First-principles data

[DFT (PBEsol)] Fe₈Zn [I4/mmm], neutral zinc-on-iron antisite defect (Zn_Fe) (14-fold site), 27-atom simulation cell: mean density of states in a window of roughly ±0.4 eV centred on EF = 0.933 states/eV per atom, spin polarization around the Fermi energy = 5.27 %, total spin magnetic moment of the cell = 48.98 μ_B, maximum atom-resolved spin moment = 2.209 μ_B
[r²SCAN+SOC] InAl₂N₂As [Cm], neutral nitrogen-on-arsenic antisite defect (N_As) (next to 3 Al and 1 In), 36-atom simulation cell: mean density of states in a window of roughly ±0.4 eV centred on EF = 0.048 states/eV per atom
[hybrid DFT (HSE06)] Ba₃Ti₂InO₉ [P-3m1], neutral interstitial boron (Bᵢ), 30-atom simulation cell: mean density of states in a window of roughly ±0.4 eV centred on EF = 0.000 states/eV per atom, total spin magnetic moment of the cell = 1 μ_B, maximum atom-resolved spin moment = 0.511 μ_B
[HSEsol] Y₈GeP₃Te₄ [R-3m], neutral tellurium interstitial (Teᵢ), 32-atom simulation cell: mean density of states in a window of roughly ±0.4 eV centred on EF = 0.283 states/eV per atom
[DFT (PBEsol)] ordered Ta₀.₂Nb₀.₈ [I4/m], titanium atom occupying a tantalum lattice site (Ti_Ta), on 1 of 5 sublattice sites: mean density of states in a window of roughly ±0.4 eV centred on EF = 1.401 states/eV per atom
[DFT (LDA)] Sc₄InBiN₂ [P-6m2], neutral missing indium atom (V_In), 32-atom simulation cell: mean density of states in a window of roughly ±0.4 eV centred on EF = 0.537 states/eV per atom
[MS0] Zr₂InN MAX phase, selenium atom occupying a nitrogen lattice site (Se_N), on 1 of 8 sublattice sites: mean density of states in a window of roughly ±0.4 eV centred on EF = 0.411 states/eV per atom
[r²SCAN+SOC] BaAgBi [P-6m2], neutral Kr interstitial, 24-atom cell: mean density of states in a window of roughly ±0.4 eV centred on EF = 0.207 states/eV per atom
[AM05] ordered Hg₀.₇₅Cd₀.₂₅S₀.₅Te₀.₅ [Cm]: mean density of states in a window of roughly ±0.4 eV centred on EF = 0.095 states/eV per atom
[BLYP] W₃Mo₄ [I4/mmm], neutral missing molybdenum atom (V_Mo) (site 2 of 2), 35-atom simulation cell: mean density of states in a window of roughly ±0.4 eV centred on EF = 0.610 states/eV per atom
[DFT (LDA)] Pt₂Ni₃CuAl₆ [Amm2], iron atom occupying a platinum lattice site (Fe_Pt) (next to 8 Al, 1 Cu, 1 Ni and 4 Pt), on 1 of 4 sublattice sites: mean density of states in a window of roughly ±0.4 eV centred on EF = 0.356 states/eV per atom, spin polarization around the Fermi energy = 4.11 %, total spin magnetic moment of the cell = 0.736 μ_B, maximum atom-resolved spin moment = 0.732 μ_B
[r²SCAN+rVV10] Ni₅Pd₃Cu₄Sn₄ [Pmmm]: mean density of states in a window of roughly ±0.4 eV centred on EF = 0.510 states/eV per atom, mixing energy relative to Pd₂CuSn and Ni₂CuSn in the Pmmm structure = 27.62 meV/atom
[LAK] Zr₄IrGa [I422], neutral zirconium-on-iridium antisite defect (Zr_Ir), 24-atom simulation cell: mean density of states in a window of roughly ±0.4 eV centred on EF = 0.951 states/eV per atom
[HISS] IrAl3 [P63/mmc]: mean density of states in a window of roughly ±0.4 eV centred on EF = 0.159 states/eV per atom
[AM05] LaRhAgGa₂ [Cmme], gold atom occupying a silver lattice site (Au_Ag), on 1 of 6 sublattice sites: mean density of states in a window of roughly ±0.4 eV centred on EF = 0.542 states/eV per atom
[DFT (PBEsol)] BaZnGa [P6₃/mmc]: mean density of states in a window of roughly ±0.4 eV centred on EF = 0.861 states/eV per atom
[vdW-DF3-opt1] YNi₅B₂ [Immm]: mean density of states in a window of roughly ±0.4 eV centred on EF = 0.515 states/eV per atom
[rVV10] HfTaSe₂Te₂ [P-1], neutral missing tellurium atom (V_Te) (next to 1 Hf and 2 Ta), 24-atom simulation cell (remark: doubtful: it relaxed to a cell whose proportions differ from the given one's by over 8%): mean density of states in a window of roughly ±0.4 eV centred on EF = 0.489 states/eV per atom
[DFT (r2SCAN)] SrZnGa2Sn [Imm2], neutral Ga vacancy (5-fold site), 25-atom cell: mean density of states in a window of roughly ±0.4 eV centred on EF = 0.285 states/eV per atom
[DFT (r2SCAN)] Cu₅AlP [P4/mmm], neutral interstitial hydrogen (Hᵢ), 28-atom simulation cell: mean density of states in a window of roughly ±0.4 eV centred on EF = 0.265 states/eV per atom
[DFT (PBEsol)] TaNb₈ [I4/mmm], neutral interstitial nitrogen (Nᵢ), 27-atom simulation cell (remark: doubtful): mean density of states in a window of roughly ±0.4 eV centred on EF = 1.149 states/eV per atom
[v2-sregTM] Ti5Ga2N3 [R-3m], Hf substituting for Ti (site 1 of 3), 20% Hf: mean density of states in a window of roughly ±0.4 eV centred on EF = 0.448 states/eV per atom
[DFT (r2SCAN)] Ag₃Cu₂Al₃ [P3m1], neutral missing copper atom (V_Cu) (next to 3 Al and 9 Cu), 32-atom simulation cell: mean density of states in a window of roughly ±0.4 eV centred on EF = 0.284 states/eV per atom
[r²SCAN+rVV10+SOC] TaNb₄Ti₂C₇ [R-3m]: mean density of states in a window of roughly ±0.4 eV centred on EF = 0.305 states/eV per atom
[DFT (LDA)] SnSi₂Ge₃ [P2₁], neutral tin-on-germanium antisite defect (Sn_Ge) (next to 1 Si and 3 Sn), 24-atom simulation cell: mean density of states in a window of roughly ±0.4 eV centred on EF = 0.112 states/eV per atom
[hybrid DFT (HSE06)] CuAu11Si2 [Cm], far pair: mean density of states in a window of roughly ±0.4 eV centred on EF = 0.267 states/eV per atom
[DFT (PBEsol)] CrPd₁₂Sn₃ [P4/mmm], indium atom occupying a tin lattice site (In_Sn) (site 1 of 2), on 1 of 6 sublattice sites: mean density of states in a window of roughly ±0.4 eV centred on EF = 0.686 states/eV per atom, spin polarization around the Fermi energy = 31.12 %, total spin magnetic moment of the cell = 5.111 μ_B, maximum atom-resolved spin moment = 2.788 μ_B
[r²SCAN+SOC] monoclinic Nb₆C₅, tantalum atom occupying a niobium lattice site (Ta_Nb) (site 1 of 2), on 1 of 18 sublattice sites: mean density of states in a window of roughly ±0.4 eV centred on EF = 0.336 states/eV per atom
[vdW-DF] Mg4LaIr2 [P42/mnm]: mean density of states in a window of roughly ±0.4 eV centred on EF = 0.406 states/eV per atom
[r²SCAN+rVV10] chromium gallium carbide MAX phase [P6₃/mmc], beryllium atom occupying a chromium lattice site (Be_Cr), on 1 of 16 sublattice sites (remark: doubtful): mean density of states in a window of roughly ±0.4 eV centred on EF = 0.558 states/eV per atom, spin polarization around the Fermi energy = 45.04 %, total spin magnetic moment of the cell = 21.74 μ_B, maximum atom-resolved spin moment = 2.194 μ_B
[HSE06+D3(BJ)] AuSb₂F₁₂ [P-1], neutral missing fluorine atom (V_F) (site 6 of 6), 30-atom simulation cell (remark: doubtful: the average over energy may be far from the value at the Fermi level itself, and can even change the other way): mean density of states in a window of roughly ±0.4 eV centred on EF = 0.173 states/eV per atom
[r²SCAN+rVV10] Ta₂Nb₃CN₄ [P-6m2], zirconium atom occupying a niobium lattice site (Zr_Nb) (site 2 of 2), on 1 of 12 sublattice sites: mean density of states in a window of roughly ±0.4 eV centred on EF = 0.356 states/eV per atom